Relaxed structures from a DFT study of an Al vacancy near the interface of Si3N4 on the polar faces of Al0.25Ga0.75N

They can include metastable forms and reference structures, such as a clean host or a free molecule. Learned potentials proposed many of the starting structures, and made any amorphous part.

A periodic cell (Al19Ga55H21N146Si50, charge +2, net moment 1 μB), relaxed in HSE06:
291
Lattice="11.4786 0 0 -0.4415 11.4701 0 -0.3003 -0.2072 23.7841" pbc="T T T"
H 7.732 10.376 0.065
N 0.034 6.686 0.524
N 9.146 4.474 0.666
N 6.941 2.027 0.78
N 3.766 2.727 0.818
N 0.733 3.663 0.805
N 6.063 5.055 0.764
N 2.121 8.95 0.841
N 4.234 11.14 0.776
N 3.112 5.854 0.948
N 8.294 7.436 0.911
N 5.269 8.114 0.919
N 10.555 9.67 0.867
N 7.636 10.55 1.058
N 1.358 0.48 1.261
Ga 6.554 0.297 1.411
Ga 8.478 2.804 1.405
Ga 5.591 3.23 1.396
Ga 2.501 4.145 1.401
Ga 10.96 4.896 1.378
Ga 7.791 5.662 1.436
Ga 1.784 7.068 1.366
Ga 10.14 7.832 1.351
Ga 3.258 0.983 1.512
Al 4.759 6.319 1.459
Ga 7.011 8.72 1.548
Ga 3.899 9.37 1.504
Al 0.797 10.103 1.494
Al 9.415 10.888 1.662
N 0.232 0.89 1.895
N 0.37 1.508 3.21
N 8.786 2.502 3.279
N 10.949 4.81 3.297
N 10.101 7.809 3.31
N 6.532 0.186 3.358
N 3.479 0.931 3.417
N 5.646 3.304 3.351
N 2.569 4.031 3.363
N 7.817 5.537 3.353
N 4.822 6.321 3.373
N 1.727 7.085 3.364
N 6.944 8.61 3.45
N 3.895 9.31 3.425
N 0.866 10.009 3.376
N 9.219 10.867 3.459
Ga 0.804 3.471 3.854
Al 3.035 5.802 3.912
Ga 1.742 0.332 4.043
Ga 10.078 1.205 4.019
Ga 6.956 1.987 3.971
Ga 3.883 2.751 4.005
Ga 9.204 4.303 3.984
Al 6.077 5.045 3.979
Ga -0.028 6.566 4.005
Ga 8.321 7.332 3.996
Al 5.213 8.062 4.022
Al 2.157 8.799 4.029
Ga 4.353 11.121 4.05
Ga 10.574 9.565 4.053
Ga 7.412 10.402 4.053
N 0.76 3.476 5.838
N 2.991 5.808 5.837
N 10.092 1.211 5.932
N 6.977 1.933 5.916
N 3.887 2.723 5.933
N 9.239 4.277 5.91
N 6.102 5.018 5.857
N -0.032 6.519 5.945
N 8.33 7.338 5.922
N 5.191 8.104 5.896
N 2.169 8.816 5.919
N 1.697 0.414 5.955
N 10.547 9.606 5.962
N 7.405 10.43 5.976
N 4.367 11.107 5.992
Ga 8.748 2.482 6.544
Ga 2.549 4.018 6.509
Al 10.988 4.754 6.511
Ga 7.861 5.538 6.516
Ga 4.763 6.293 6.522
Al 1.722 7.055 6.506
Ga 6.965 8.61 6.541
Al 3.898 9.336 6.544
Al 6.536 0.189 6.575
Ga 3.464 0.942 6.602
Ga 0.386 1.71 6.592
Ga 5.656 3.244 6.552
Ga 10.109 7.819 6.576
Ga 0.843 10.093 6.62
Ga 9.206 10.883 6.582
N 10.995 4.752 8.405
N 7.823 5.529 8.44
N 1.723 7.064 8.388
N 3.922 9.305 8.425
N 6.528 0.195 8.462
N 3.421 0.977 8.547
N 0.415 1.673 8.543
N 8.749 2.478 8.47
N 5.623 3.262 8.497
N 2.598 3.978 8.469
N 4.821 6.29 8.475
N 10.103 7.872 8.501
N 6.943 8.597 8.47
N 9.209 10.888 8.518
N 0.85 10.159 8.565
Ga 9.2 4.289 9.035
Ga -0.037 6.564 9.04
Ga 8.309 7.33 9.042
Al 5.218 8.063 9.045
Ga 10.082 1.211 9.129
Ga 6.97 1.979 9.112
Al 3.889 2.738 9.116
Ga 0.84 3.49 9.148
Al 6.101 5.011 9.062
Ga 3.017 5.782 9.095
Ga 2.16 8.819 9.133
Ga 7.421 10.383 9.105
Ga 4.304 11.106 9.091
Al 1.716 0.429 9.198
Ga 10.555 9.661 9.218
N 6.125 4.981 10.949
N 8.341 7.36 10.942
N 5.209 8.064 10.926
N 3.894 2.748 11.012
N 9.193 4.297 10.953
N 2.963 5.815 11.038
N -0.019 6.613 10.96
N 4.254 11.024 11.021
N 1.683 0.436 11.119
N 10.063 1.276 11.063
N 7.028 1.962 11.072
N 0.815 3.476 11.135
N 2.179 8.774 11.088
N 7.425 10.389 11.057
N 10.553 9.731 11.225
Ga 10.963 4.841 11.537
Ga 6.459 0.146 11.597
Al 8.778 2.564 11.575
Ga 5.662 3.215 11.637
Ga 7.855 5.599 11.589
Ga 4.779 6.252 11.558
Ga 10.098 7.874 11.616
Ga 6.98 8.575 11.575
Al 3.924 9.241 11.617
Ga 3.476 0.95 11.721
Al 0.344 1.694 11.664
Al 1.669 7.042 11.685
Ga 2.597 4.039 11.791
Ga 9.124 11.006 11.761
Ga 0.944 10.089 11.864
H 0.203 1.533 13.246
H 3.751 1.13 13.305
N 6.08 -0.003 13.424
N 8.922 2.942 13.375
N 10.793 5.171 13.464
N 8.072 5.756 13.502
N 5.008 6.091 13.451
N 9.995 7.787 13.509
N 6.981 8.266 13.463
N 1.392 7.128 13.561
N 4.064 8.663 13.562
N 5.559 3.135 13.731
N 2.927 4.28 13.67
N 9.004 -0.006 13.793
N 1.611 9.807 13.789
H 6.528 3.392 13.948
H -0.023 4.51 13.885
Si 9.141 4.552 13.932
H 4.264 9.598 13.949
Si 8.394 7.394 14.01
Si 5.491 7.596 14.043
Si -0.214 6.81 14.12
Si 4.537 4.648 14.21
H 0.433 2.68 14.311
Si 2.393 8.319 14.309
H 9.308 10.975 14.336
Si 5.594 1.343 14.431
Si 8.815 1.716 14.541
Si 6.944 11.182 14.479
N 7.246 1.381 15.133
N 0.549 3.373 15.062
Si 2.171 3.905 15.143
Si 0.949 10.603 15.065
N 1.572 0.809 15.31
N 10.711 10.658 15.437
N 9.186 4.31 15.604
N 10.077 1.827 15.733
N 3.382 2.763 15.716
N 8.463 7.845 15.719
N 4.663 0.483 15.766
N 5.688 7.652 15.757
N 6.592 10.182 15.793
N 4.697 4.865 15.937
N -0.396 6.748 15.878
Si -0.065 0.832 15.99
Si 10.581 3.44 16.036
N 2.805 8.043 16.013
Si 3.043 1.195 16.123
H 9.012 5.104 16.201
N 1.932 5.233 16.296
Si 7.033 8.589 16.281
Si 9.81 7.579 16.739
Si 4.376 7.947 16.746
N 1.292 10.052 16.727
Si 4.557 3.374 16.828
Si 5.27 10.882 16.764
H 6.429 2.065 16.901
Si 0.476 5.733 17.027
Si 3.447 5.418 17.058
Si -0.37 10.221 17.061
Si 2.509 9.177 17.427
N 4.24 9.595 17.369
N 11.007 4.138 17.52
N 5.717 2.391 17.562
N -0.152 0.378 17.718
H 6.806 6.083 17.723
N 10.319 8.94 17.747
N 2.589 1.384 17.762
N 6.85 0.151 18.018
N 9.412 6.45 17.96
N 4.06 6.727 17.959
N 7.084 8.78 18.001
N 3.543 4.037 18.065
H 2.092 0.628 18.201
N 0.602 6.746 18.448
Si 7.936 6.045 18.665
Si 7.37 10.381 18.692
Si 2.712 2.761 18.762
Si 5.901 1.32 18.992
H 8.561 2.175 18.978
Si 10.024 3.948 18.964
Si 10.429 0.641 19.115
N 8.34 4.467 19.223
Si 10.573 6.541 19.245
N 2.115 8.86 19.171
N 9.002 10.688 19.292
N 9.499 2.173 19.379
Si 10.138 9.317 19.447
Si 6.507 8.162 19.567
Si 4.269 6.325 19.674
N 5.015 -0.044 19.807
N 1.37 3.09 19.811
Si 1.607 7.289 19.784
N 3.861 2.294 19.935
N 5.411 4.947 20.049
N 10.93 5.007 19.954
N 2.572 5.897 20.134
N 7.506 6.906 20.124
N 4.905 7.971 20.128
N 6.415 2.534 20.223
N 9.904 7.818 20.165
N 6.662 9.796 20.156
N 2.185 0.336 20.319
Si 7.054 4.14 20.299
N -0.004 9.922 20.402
Si 1.744 10.084 20.398
Si 1.153 4.694 20.471
Si 3.806 0.746 20.638
Si 4.888 3.39 20.613
N 11.095 0.978 20.741
Si 4.808 9.783 20.652
Si 1.2 1.641 20.831
H -0.373 10.711 20.938
Si 8.702 7.452 21.327
Si 9.639 1.652 21.355
N 0.696 7.378 21.396
H 0.148 8.236 21.351
N 3.165 9.92 21.517
Si 7.28 10.189 21.728
N 8.439 0.455 21.865
N 7.3 4.39 22.038
N 0.756 4.818 22.164
N 9.53 6.08 22.218
N 8.236 8.854 22.173
N 4.067 0.974 22.318
H 7.675 0.986 22.295
N 10.023 3.056 22.295
N 4.47 3.666 22.264
N 5.567 10.237 22.262
N 1.643 2.267 22.381
H 5.39 6.184 22.408
Si -0.161 6.246 22.489
Si 8.909 4.466 22.664
Si 5.707 4.794 22.789
Si 4.058 10.873 22.801
Si 3.384 2.425 22.877
Si 0.361 3.334 22.926
H 1.881 8.718 23.605
H 10.104 9.483 23.638
H 7.95 7.38 23.685
H 4.991 7.945 23.683

A periodic cell (Al19Ga55H21N146Si50, charge +2, net moment 1 μB), relaxed in HSE06:
291
Lattice="11.4786 0 0 -0.4415 11.4701 0 -0.3003 -0.2072 23.7841" pbc="T T T"
H 7.331 10.225 0.012
N 0.707 0.809 0.301
N 0.035 6.651 0.53
N 9.149 4.448 0.668
N 1.599 0.271 0.835
N 6.945 1.99 0.785
N 3.79 2.721 0.805
N 0.737 3.637 0.788
N 6.069 5.034 0.766
N 2.111 8.877 0.837
N 4.287 11.079 0.756
N 8.271 7.403 0.914
N 5.197 8.033 0.907
N 10.52 9.635 0.853
N 3.093 5.783 0.952
N 7.426 10.397 1.004
Ga 6.529 0.277 1.448
Ga 8.472 2.784 1.426
Ga 5.612 3.223 1.405
Ga 10.962 4.833 1.414
Ga 1.781 6.999 1.386
Ga 10.13 7.749 1.353
Ga 3.474 0.955 1.464
Ga 2.477 4.087 1.453
Ga 7.794 5.622 1.452
Al 4.727 6.255 1.475
Ga 3.878 9.324 1.504
Al 0.77 9.956 1.519
Ga 6.903 8.59 1.575
Al 9.133 10.559 1.602
N 8.75 2.517 3.293
N 10.939 4.828 3.323
N 10.082 7.822 3.304
N 0.843 10.06 3.348
N 6.5 0.193 3.378
N 3.444 0.925 3.356
N 0.361 1.691 3.413
N 5.629 3.302 3.354
N 2.546 4.042 3.4
N 7.802 5.537 3.366
N 4.803 6.314 3.383
N 1.712 7.1 3.374
N 3.876 9.308 3.42
N 9.182 10.876 3.362
N 6.915 8.596 3.467
Al 3.014 5.801 3.94
Ga 1.634 0.459 4.003
Ga 10.129 1.242 3.965
Ga 6.947 1.996 3.99
Ga 3.853 2.755 4.004
Ga 0.777 3.445 3.959
Ga 9.2 4.302 4.003
Al 6.061 5.042 3.993
Ga -0.044 6.569 4.02
Ga 8.307 7.326 4.012
Al 5.182 8.053 4.043
Al 2.132 8.825 4.033
Ga 10.547 9.596 4.032
Ga 7.379 10.408 4.061
Ga 4.309 11.124 4.057
N 10.054 1.206 5.925
N 6.959 1.941 5.928
N 3.872 2.726 5.932
N 0.758 3.535 5.941
N 9.231 4.288 5.928
N 6.088 5.025 5.868
N 2.982 5.824 5.857
N 8.316 7.346 5.931
N 5.171 8.113 5.909
N 2.149 8.832 5.916
N 10.527 9.628 5.938
N 1.695 0.421 5.951
N -0.049 6.544 5.957
N 7.389 10.433 5.972
N 4.348 11.115 5.991
Ga 8.741 2.481 6.546
Ga 2.541 4.032 6.541
Al 10.975 4.781 6.549
Ga 7.85 5.541 6.527
Ga 4.75 6.3 6.537
Al 1.707 7.07 6.515
Ga 6.951 8.616 6.547
Al 6.519 0.199 6.575
Ga 3.439 0.95 6.607
Ga 0.363 1.724 6.562
Ga 5.638 3.247 6.559
Ga 10.097 7.844 6.576
Al 3.878 9.348 6.551
Ga 0.829 10.123 6.609
Ga 9.189 10.906 6.582
N 10.978 4.777 8.438
N 7.812 5.542 8.45
N 1.715 7.078 8.396
N 3.912 9.316 8.43
N 6.518 0.202 8.462
N 0.404 1.683 8.539
N 8.739 2.49 8.477
N 5.614 3.272 8.505
N 2.601 3.991 8.495
N 4.813 6.302 8.486
N 10.093 7.891 8.502
N 6.934 8.607 8.473
N 9.198 10.897 8.52
N 3.414 0.989 8.554
N 0.838 10.171 8.561
Ga 9.187 4.299 9.046
Ga -0.047 6.585 9.05
Ga 8.302 7.343 9.045
Al 5.21 8.074 9.05
Ga 10.078 1.224 9.124
Ga 6.964 1.988 9.113
Al 3.884 2.747 9.128
Ga 0.831 3.498 9.143
Al 6.093 5.02 9.068
Ga 3.009 5.796 9.106
Ga 2.148 8.834 9.134
Ga 7.413 10.393 9.106
Ga 4.294 11.118 9.094
Al 1.704 0.444 9.193
Ga 10.546 9.676 9.218
N 8.339 7.37 10.946
N 5.208 8.075 10.931
N 3.893 2.756 11.023
N 9.187 4.307 10.963
N 6.122 4.99 10.955
N 2.96 5.828 11.048
N -0.021 6.629 10.968
N 4.252 11.034 11.025
N 1.681 0.447 11.121
N 10.06 1.287 11.063
N 7.026 1.97 11.074
N 0.813 3.486 11.138
N 2.177 8.786 11.09
N 7.423 10.399 11.058
N 10.551 9.742 11.227
Ga 10.961 4.851 11.533
Ga 6.458 0.154 11.595
Al 8.775 2.572 11.576
Ga 5.662 3.222 11.639
Ga 7.852 5.609 11.593
Ga 4.777 6.263 11.561
Ga 10.098 7.887 11.618
Ga 6.98 8.586 11.577
Al 3.923 9.251 11.619
Ga 3.474 0.959 11.724
Al 0.341 1.705 11.663
Al 1.668 7.055 11.688
Ga 2.594 4.049 11.793
Ga 9.123 11.018 11.758
Ga 0.942 10.101 11.861
H 0.2 1.542 13.248
H 3.768 1.138 13.311
N 6.087 -0.001 13.423
N 8.926 2.949 13.378
N 10.799 5.179 13.465
N 8.076 5.763 13.505
N 5.013 6.098 13.453
N 10.002 7.795 13.511
N 6.989 8.274 13.465
N 1.4 7.135 13.565
N 4.071 8.669 13.564
N 5.567 3.14 13.732
N 2.936 4.284 13.672
N 9.012 0.001 13.792
N 1.622 9.814 13.789
H 6.537 3.396 13.947
H -0.015 4.518 13.881
Si 9.147 4.558 13.932
H 4.272 9.606 13.948
Si 8.402 7.4 14.008
Si 5.499 7.602 14.042
Si -0.207 6.816 14.118
Si 4.547 4.653 14.208
H 0.441 2.689 14.308
Si 2.401 8.326 14.309
H 9.317 10.981 14.331
Si 5.598 1.346 14.425
Si 8.822 1.721 14.541
Si 6.952 11.188 14.475
N 7.251 1.385 15.132
N 0.56 3.377 15.063
Si 2.182 3.907 15.144
Si 0.961 10.611 15.063
N 1.585 0.818 15.309
N 10.724 10.666 15.436
N 9.195 4.318 15.605
N 10.085 1.833 15.734
N 3.395 2.767 15.719
N 8.476 7.85 15.717
N 4.674 0.485 15.765
N 5.7 7.655 15.756
N 6.604 10.185 15.788
N 4.713 4.868 15.936
N -0.382 6.755 15.878
Si -0.052 0.842 15.985
Si 10.59 3.448 16.034
N 2.817 8.049 16.014
Si 3.057 1.198 16.122
H 9.027 5.115 16.2
N 1.948 5.235 16.299
Si 7.046 8.593 16.272
Si 9.824 7.587 16.735
Si 4.389 7.951 16.744
N 1.308 10.062 16.727
Si 4.576 3.377 16.824
Si 5.284 10.885 16.758
H 6.442 2.063 16.887
Si 0.492 5.739 17.024
Si 3.465 5.42 17.056
Si -0.354 10.23 17.059
Si 2.524 9.182 17.422
N 4.256 9.599 17.37
N 11.019 4.147 17.517
N 5.737 2.391 17.555
N -0.133 0.388 17.715
H 6.821 6.089 17.726
N 10.337 8.947 17.745
N 2.613 1.385 17.764
N 6.877 0.153 18.009
N 9.427 6.458 17.958
N 4.077 6.731 17.957
N 7.108 8.783 17.992
N 3.568 4.041 18.067
H 2.116 0.63 18.203
N 0.62 6.751 18.448
Si 7.955 6.048 18.662
Si 7.399 10.383 18.677
Si 2.729 2.767 18.757
Si 5.936 1.322 18.98
H 8.582 2.179 18.979
Si 10.042 3.953 18.961
Si 10.451 0.649 19.111
N 8.358 4.47 19.221
Si 10.59 6.547 19.238
N 2.134 8.862 19.169
N 9.027 10.694 19.291
N 9.52 2.178 19.379
Si 10.163 9.322 19.445
Si 6.535 8.165 19.557
Si 4.289 6.333 19.668
N 5.043 -0.03 19.802
N 1.374 3.1 19.788
Si 1.624 7.294 19.783
N 3.855 2.31 19.956
N 5.432 4.957 20.046
N 10.944 5.015 19.952
N 2.592 5.904 20.133
N 7.529 6.911 20.123
N 4.932 7.979 20.117
N 6.695 9.801 20.143
N 6.427 2.541 20.212
N 9.929 7.823 20.163
N 2.211 0.338 20.32
Si 7.074 4.144 20.296
N 0.02 9.928 20.403
Si 1.769 10.086 20.393
Si 1.169 4.701 20.462
Si 3.831 0.754 20.637
Si 4.903 3.401 20.601
Si 4.844 9.788 20.633
N 11.124 0.987 20.736
Si 1.228 1.655 20.812
H -0.346 10.724 20.929
Si 9.668 1.662 21.349
Si 8.727 7.456 21.324
N 0.714 7.385 21.406
H 0.164 8.24 21.356
N 3.201 9.921 21.505
Si 7.333 10.205 21.705
N 8.467 0.464 21.853
N 7.321 4.385 22.037
N 0.775 4.826 22.155
N 9.542 6.083 22.223
N 8.277 8.867 22.168
N 5.61 10.242 22.241
N 4.088 0.969 22.326
H 7.699 0.989 22.283
N 1.684 2.3 22.35
N 10.046 3.067 22.282
N 4.499 3.671 22.256
H 5.426 6.184 22.416
Si -0.149 6.243 22.489
Si 8.927 4.462 22.668
Si 5.732 4.789 22.79
Si 4.099 10.862 22.778
Si 3.412 2.439 22.859
Si 0.382 3.342 22.912
H 1.861 8.641 23.6
H 10.08 9.434 23.619
H 7.925 7.348 23.688
H 4.93 7.855 23.672

A periodic cell (Al19Ga55H21N146Si50, charge +1), relaxed in HSE06:
291
Lattice="11.4786 0 0 -0.4415 11.4701 0 -0.3003 -0.2072 23.7841" pbc="T T T"
H 7.633 10.175 0.05
N 0.033 6.682 0.525
N 9.155 4.446 0.674
N 4.284 11.067 0.749
N 9.943 1.059 0.759
N 6.97 1.993 0.823
N 3.793 2.719 0.813
N 0.753 3.662 0.803
N 6.076 5.037 0.767
N 2.138 8.913 0.824
N 8.272 7.374 0.923
N 5.23 8.042 0.923
N 10.546 9.661 0.916
N 3.115 5.789 0.961
N 7.525 10.374 1.039
Ga 8.708 2.583 1.293
Ga 6.634 0.256 1.397
Ga 5.696 3.233 1.408
Ga 10.948 4.839 1.41
Ga 1.782 6.978 1.368
Ga 10.099 7.774 1.351
Ga 2.486 4.088 1.461
Ga 7.816 5.574 1.46
Al 4.755 6.262 1.476
Ga 3.914 9.318 1.516
Ga 3.749 1.013 1.563
Ga 6.961 8.611 1.583
Al 0.74 9.758 1.613
Al 9.25 10.843 1.609
N 8.781 2.5 3.283
N 10.951 4.826 3.327
N 10.103 7.821 3.313
N 6.528 0.175 3.354
N 3.484 0.925 3.39
N 0.385 1.685 3.407
N 5.645 3.303 3.363
N 2.563 4.047 3.408
N 7.816 5.532 3.379
N 4.818 6.313 3.389
N 1.723 7.113 3.365
N 3.897 9.305 3.43
N 0.873 10.066 3.375
N 9.21 10.871 3.43
N 6.935 8.589 3.481
Ga 6.997 1.994 3.949
Ga 0.787 3.447 3.947
Al 3.03 5.809 3.935
Ga 1.654 0.469 4.003
Ga 10.139 1.244 3.98
Ga 3.882 2.785 4.025
Ga 9.202 4.269 3.981
Al 6.081 5.041 3.996
Ga -0.037 6.565 4.018
Ga 8.322 7.316 4.012
Al 5.212 8.047 4.046
Al 2.166 8.819 4.055
Ga 10.529 9.597 4.053
Ga 7.42 10.4 4.056
Ga 4.366 11.107 4.074
N 10.081 1.21 5.946
N 6.977 1.937 5.914
N 3.888 2.73 5.945
N 0.775 3.534 5.937
N 9.245 4.285 5.923
N 6.101 5.025 5.873
N 2.994 5.828 5.856
N 8.334 7.345 5.937
N 5.187 8.111 5.914
N 2.17 8.83 5.928
N 1.718 0.421 5.951
N -0.031 6.542 5.959
N 10.55 9.623 5.958
N 7.405 10.432 5.98
N 4.371 11.112 6.001
Ga 8.755 2.482 6.541
Ga 2.552 4.036 6.542
Al 10.985 4.777 6.542
Ga 7.869 5.538 6.522
Ga 4.766 6.299 6.538
Al 1.72 7.068 6.52
Ga 6.97 8.618 6.547
Al 6.544 0.202 6.576
Ga 3.459 0.949 6.609
Ga 0.383 1.726 6.567
Ga 5.665 3.242 6.555
Ga 10.113 7.839 6.581
Al 3.9 9.345 6.559
Ga 0.846 10.123 6.614
Ga 9.206 10.907 6.584
N 10.99 4.776 8.435
N 7.823 5.541 8.448
N 1.726 7.079 8.399
N 3.924 9.318 8.436
N 6.531 0.205 8.465
N 0.419 1.685 8.543
N 8.75 2.491 8.477
N 5.628 3.272 8.503
N 2.612 3.993 8.497
N 4.824 6.302 8.488
N 10.104 7.89 8.507
N 6.944 8.609 8.477
N 9.21 10.897 8.525
N 3.428 0.989 8.554
N 0.851 10.173 8.563
Ga 9.198 4.3 9.044
Ga -0.038 6.583 9.05
Ga 8.311 7.342 9.043
Ga 10.089 1.225 9.124
Ga 6.977 1.99 9.115
Al 3.897 2.749 9.127
Ga 0.842 3.5 9.146
Al 6.104 5.02 9.068
Ga 3.021 5.798 9.108
Al 5.221 8.074 9.052
Ga 2.158 8.836 9.138
Ga 7.425 10.396 9.11
Ga 4.309 11.12 9.099
Al 1.717 0.445 9.195
Ga 10.557 9.678 9.221
N 8.342 7.373 10.943
N 5.211 8.076 10.931
N 3.903 2.757 11.02
N 9.194 4.31 10.961
N 6.127 4.991 10.955
N 2.966 5.832 11.047
N -0.016 6.631 10.966
N 4.261 11.036 11.029
N 1.687 0.447 11.113
N 10.067 1.29 11.063
N 7.034 1.974 11.075
N 0.82 3.49 11.14
N 2.183 8.79 11.09
N 7.429 10.404 11.063
N 10.558 9.747 11.226
Ga 10.967 4.855 11.538
Ga 6.465 0.161 11.605
Al 8.784 2.575 11.579
Ga 5.669 3.223 11.643
Ga 7.858 5.612 11.594
Ga 4.783 6.264 11.564
Ga 10.099 7.891 11.614
Ga 6.983 8.59 11.576
Al 3.927 9.254 11.62
Ga 3.476 0.96 11.728
Al 0.35 1.704 11.661
Al 1.671 7.058 11.688
Ga 2.604 4.051 11.793
Ga 9.13 11.022 11.767
Ga 0.947 10.105 11.868
H 0.218 1.522 13.24
H 3.726 1.132 13.308
N 6.096 0.026 13.433
N 8.93 2.954 13.377
N 10.793 5.196 13.462
N 8.074 5.769 13.505
N 5.02 6.104 13.454
N 9.99 7.809 13.502
N 6.981 8.28 13.459
N 1.392 7.148 13.558
N 4.066 8.679 13.56
N 5.579 3.145 13.738
N 2.954 4.291 13.663
N 9.018 0.008 13.8
N 1.612 9.826 13.786
H 6.549 3.401 13.947
H -0.018 4.535 13.883
Si 9.147 4.566 13.933
Si 8.394 7.41 14.007
Si 5.493 7.612 14.042
H 4.266 9.612 13.95
Si -0.217 6.837 14.117
Si 4.557 4.659 14.214
H 0.465 2.677 14.295
Si 2.392 8.337 14.309
H 9.325 10.989 14.344
Si 5.618 1.363 14.452
Si 6.959 11.201 14.489
Si 8.841 1.732 14.552
N 0.571 3.397 15.02
Si 2.186 3.925 15.131
Si 0.943 10.617 15.066
N 7.27 1.397 15.151
N 1.571 0.82 15.325
N 10.711 10.664 15.445
N 9.197 4.313 15.601
N 10.117 1.849 15.724
N 3.39 2.774 15.711
N 8.46 7.863 15.709
N 4.67 0.498 15.769
N 5.688 7.664 15.753
N 6.59 10.192 15.789
N 4.714 4.869 15.942
N -0.389 6.793 15.866
Si -0.062 0.827 16.034
Si 10.621 3.469 16.017
N 2.812 8.053 16.005
Si 3.044 1.209 16.126
H 9.038 5.111 16.2
N 1.951 5.269 16.265
Si 7.032 8.6 16.279
Si 9.804 7.594 16.734
Si 4.377 7.954 16.744
N 1.296 10.045 16.711
Si 4.557 3.381 16.834
Si 5.267 10.887 16.765
H 6.421 2.072 16.912
Si 3.452 5.427 17.048
Si 0.49 5.767 17.004
Si -0.361 10.216 17.072
Si 2.508 9.182 17.423
N 4.239 9.601 17.37
N 11.06 4.243 17.454
N 5.712 2.398 17.575
N -0.125 0.343 17.747
H 6.781 6.108 17.727
N 10.313 8.94 17.744
N 2.592 1.396 17.767
N 9.386 6.463 17.944
N 6.832 0.149 18.015
N 4.059 6.733 17.952
N 7.072 8.785 17.994
N 3.532 4.046 18.06
H 2.026 0.665 18.167
H 8.722 2.209 18.306
N 0.589 6.767 18.441
Si 7.916 6.048 18.664
Si 7.361 10.386 18.692
N 9.583 2.248 18.843
Si 2.694 2.776 18.766
Si 10.023 3.938 18.863
Si 5.911 1.314 18.995
Si 10.347 0.736 19.081
N 8.326 4.478 19.202
Si 10.551 6.546 19.226
N 2.099 8.876 19.163
N 8.979 10.715 19.251
Si 10.107 9.343 19.434
Si 6.489 8.16 19.555
Si 4.256 6.317 19.668
N 4.982 -0.03 19.804
N 1.331 3.099 19.787
Si 1.591 7.301 19.774
N 10.898 5.001 19.917
N 3.807 2.325 19.976
N 5.405 4.944 20.051
N 2.553 5.905 20.12
N 7.489 6.916 20.121
N 4.883 7.965 20.115
N 6.63 9.791 20.14
N 6.386 2.518 20.235
N 9.886 7.832 20.152
N 2.139 0.353 20.323
Si 7.077 4.104 20.291
Si 1.107 4.703 20.442
N -0.039 9.941 20.401
Si 1.702 10.098 20.384
Si 3.765 0.76 20.631
Si 4.878 3.398 20.616
Si 4.775 9.769 20.622
N 10.996 1.047 20.727
Si 1.137 1.664 20.811
H -0.398 10.771 20.876
Si 8.687 7.457 21.32
H 0.119 8.246 21.336
N 0.68 7.397 21.392
N 3.123 9.914 21.498
Si 7.239 10.178 21.72
N 8.316 0.411 21.769
H 7.495 1.02 21.807
Si 9.792 1.381 21.934
N 7.311 4.369 22.036
N 0.746 4.838 22.144
N 9.521 6.088 22.22
N 8.206 8.852 22.173
N 5.524 10.195 22.235
N 4.032 0.955 22.325
N 10.043 3.07 22.345
N 4.473 3.659 22.274
N 1.614 2.267 22.378
H 5.405 6.169 22.42
Si -0.178 6.256 22.478
Si 8.923 4.452 22.677
Si 5.727 4.776 22.787
Si 4.039 10.845 22.759
Si 3.372 2.425 22.862
Si 0.349 3.367 22.926
N 10.173 0.512 23.474
H 1.864 8.679 23.586
H 7.92 7.31 23.697
H 4.97 7.878 23.688
H 10.155 9.536 23.684
